{"formula": "cadmium–tantalum neutral-atom pair in isolation", "case": "lowest-energy state found, with respect to the isolated atoms", "xc": "scalar-relativistic MP2", "remark": "not checked against measurements; lacks spin-orbit coupling, which matters here", "interaction energy ΔE_int at 1.8 Å [eV]": 9.376, "interaction energy ΔE_int at 2 Å [eV]": 4.180, "interaction energy ΔE_int at 2.2 Å [eV]": 1.738, "interaction energy ΔE_int at 2.4 Å [eV]": 0.621, "interaction energy ΔE_int at 2.6 Å [eV]": 0.180, "interaction energy ΔE_int at 2.8 Å [eV]": -0.020}
{"formula": "zinc–platinum neutral-atom pair in isolation", "case": "lowest-energy state found, with respect to the isolated atoms", "xc": "scalar-relativistic CCSD(T)", "remark": "not checked against measurements", "interaction energy ΔE_int at 0.9 Å [eV]": 283.7}
{"formula": "magnesium–hafnium neutral-atom pair in isolation", "case": "lowest-energy state found, with respect to the isolated atoms", "xc": "scalar-relativistic ωB97M-V", "remark": "not checked against measurements; lacks spin-orbit coupling, which matters here", "interaction energy ΔE_int at 2.6 Å [eV]": 0.207, "interaction energy ΔE_int at 2.8 Å [eV]": -0.060}
{"formula": "an isolated pair of neutral Ca and La atoms", "case": "lowest electronic state found, relative to the separate atoms", "xc": "scalar-relativistic CCSD(T)", "remark": "not checked against measurements", "interaction energy ΔE_int at 1.5 Å [eV]": 30.02, "interaction energy ΔE_int at 1.6 Å [eV]": 21.76, "interaction energy ΔE_int at 1.8 Å [eV]": 11.13, "interaction energy ΔE_int at 2 Å [eV]": 5.741, "interaction energy ΔE_int at 2.6 Å [eV]": 1.034}
{"formula": "an isolated pair of neutral F and Ti atoms", "case": "lowest electronic state found, relative to the separate atoms", "xc": "scalar-relativistic PBE0", "remark": "not checked against measurements", "interaction energy ΔE_int at 0.125 Å [eV]": 9886.5, "interaction energy ΔE_int at 0.15 Å [eV]": 7221.7, "interaction energy ΔE_int at 0.2 Å [eV]": 4164.6, "interaction energy ΔE_int at 0.25 Å [eV]": 2591.3, "interaction energy ΔE_int at 0.3 Å [eV]": 1721.3, "interaction energy ΔE_int at 0.35 Å [eV]": 1208.8}
{"formula": "vanadium–rhenium neutral-atom pair in isolation", "case": "lowest-energy state found, with respect to the isolated atoms", "xc": "scalar-relativistic LDA", "remark": "not checked against measurements", "interaction energy ΔE_int at 0.3 Å [eV]": 9582.0, "interaction energy ΔE_int at 0.35 Å [eV]": 6386.7, "interaction energy ΔE_int at 0.4 Å [eV]": 4348.4, "interaction energy ΔE_int at 0.45 Å [eV]": 3031.0, "interaction energy ΔE_int at 0.5 Å [eV]": 2169.5, "interaction energy ΔE_int at 0.6 Å [eV]": 1177.9}
{"formula": "aluminum–germanium neutral-atom pair in isolation", "case": "lowest-energy state found, with respect to the isolated atoms", "xc": "scalar-relativistic CCSD(T)", "remark": "not checked against measurements", "interaction energy ΔE_int at 0.5 Å [eV]": 828.8, "interaction energy ΔE_int at 0.6 Å [eV]": 486.2, "interaction energy ΔE_int at 0.7 Å [eV]": 281.8, "interaction energy ΔE_int at 0.8 Å [eV]": 166.0, "interaction energy ΔE_int at 0.9 Å [eV]": 102.2, "interaction energy ΔE_int at 1 Å [eV]": 65.85}
{"formula": "an isolated pair of neutral Na and W atoms", "case": "lowest electronic state found, relative to the separate atoms", "xc": "scalar-relativistic ωB97M-V", "remark": "not checked against measurements; lacks spin-orbit coupling, which matters here", "interaction energy ΔE_int at 0.9 Å [eV]": 143.9, "interaction energy ΔE_int at 1 Å [eV]": 95.13, "interaction energy ΔE_int at 1.1 Å [eV]": 63.35, "interaction energy ΔE_int at 1.2 Å [eV]": 41.90, "interaction energy ΔE_int at 1.3 Å [eV]": 28.00, "interaction energy ΔE_int at 1.4 Å [eV]": 18.81}
{"formula": "calcium–tungsten neutral-atom pair in isolation", "case": "lowest-energy state found, with respect to the isolated atoms", "xc": "scalar-relativistic PBE0", "remark": "not checked against measurements", "interaction energy ΔE_int at 0.3 Å [eV]": 8431.5, "interaction energy ΔE_int at 0.35 Å [eV]": 5627.8, "interaction energy ΔE_int at 0.4 Å [eV]": 3863.2, "interaction energy ΔE_int at 0.45 Å [eV]": 2702.2, "interaction energy ΔE_int at 0.5 Å [eV]": 1936.5, "interaction energy ΔE_int at 0.6 Å [eV]": 1066.3}
{"formula": "silver–barium neutral-atom pair in isolation", "case": "lowest-energy state found, with respect to the isolated atoms", "xc": "scalar-relativistic ωB97M-V", "remark": "not checked against measurements", "interaction energy ΔE_int at 0.35 Å [eV]": 9488.3, "interaction energy ΔE_int at 0.4 Å [eV]": 6614.9, "interaction energy ΔE_int at 0.45 Å [eV]": 4779.0, "interaction energy ΔE_int at 0.5 Å [eV]": 3528.0, "interaction energy ΔE_int at 0.6 Å [eV]": 1977.8, "interaction energy ΔE_int at 0.7 Å [eV]": 1154.5}
{"formula": "zinc–technetium neutral-atom pair in isolation", "case": "lowest-energy state found, with respect to the isolated atoms", "xc": "scalar-relativistic LDA", "remark": "not checked against measurements", "interaction energy ΔE_int at 1.3 Å [eV]": 33.41, "interaction energy ΔE_int at 1.4 Å [eV]": 21.40, "interaction energy ΔE_int at 1.5 Å [eV]": 13.38, "interaction energy ΔE_int at 1.6 Å [eV]": 8.014, "interaction energy ΔE_int at 1.8 Å [eV]": 2.306, "interaction energy ΔE_int at 2 Å [eV]": 0.071}
{"formula": "gallium–zirconium neutral-atom pair in isolation", "case": "lowest-energy state found, with respect to the isolated atoms", "xc": "scalar-relativistic Hartree-Fock", "remark": "not checked against measurements", "interaction energy ΔE_int at 1.3 Å [eV]": 43.33, "interaction energy ΔE_int at 1.4 Å [eV]": 29.61, "interaction energy ΔE_int at 1.5 Å [eV]": 20.29, "interaction energy ΔE_int at 1.6 Å [eV]": 13.97, "interaction energy ΔE_int at 1.8 Å [eV]": 6.573, "interaction energy ΔE_int at 2 Å [eV]": 2.486}
{"formula": "molybdenum–hafnium neutral-atom pair in isolation", "case": "lowest-energy state found, with respect to the isolated atoms", "xc": "scalar-relativistic CCSD(T)", "remark": "not checked against measurements; lacks spin-orbit coupling, which matters here; less sure, as one determinant describes the pair poorly", "interaction energy ΔE_int at 1.8 Å [eV]": 0.100, "interaction energy ΔE_int at 2.2 Å [eV]": -2.415}
{"formula": "beryllium–rhodium neutral-atom pair in isolation", "case": "lowest-energy state found, with respect to the isolated atoms", "xc": "scalar-relativistic ωB97M-V", "remark": "not checked against measurements", "interaction energy ΔE_int at 0.4 Å [eV]": 730.9, "interaction energy ΔE_int at 0.45 Å [eV]": 524.8, "interaction energy ΔE_int at 0.5 Å [eV]": 386.1, "interaction energy ΔE_int at 0.6 Å [eV]": 221.2, "interaction energy ΔE_int at 0.7 Å [eV]": 131.1, "interaction energy ΔE_int at 0.8 Å [eV]": 77.84}
{"formula": "rhodium–cesium neutral-atom pair in isolation", "case": "lowest-energy state found, with respect to the isolated atoms", "xc": "scalar-relativistic MP2", "remark": "not checked against measurements; far from CCSD(T), as second order isn't enough", "interaction energy ΔE_int at 1.6 Å [eV]": 13.70, "interaction energy ΔE_int at 1.8 Å [eV]": 2.468, "interaction energy ΔE_int at 2 Å [eV]": -1.836, "interaction energy ΔE_int at 2.2 Å [eV]": -3.095}
{"formula": "neon–silver neutral-atom pair in isolation", "case": "lowest-energy state found, with respect to the isolated atoms", "xc": "scalar-relativistic MP2", "remark": "not checked against measurements", "interaction energy ΔE_int at 0.2 Å [eV]": 8729.6, "interaction energy ΔE_int at 0.25 Å [eV]": 5370.5, "interaction energy ΔE_int at 0.3 Å [eV]": 3510.7, "interaction energy ΔE_int at 0.35 Å [eV]": 2426.4, "interaction energy ΔE_int at 0.4 Å [eV]": 1747.3, "interaction energy ΔE_int at 0.45 Å [eV]": 1274.3}